According to BEEF-vdW, the (010) surface of Mg5Rh6Te (Cmmm) (13.1 Å film) has a work function of 4.3 eV.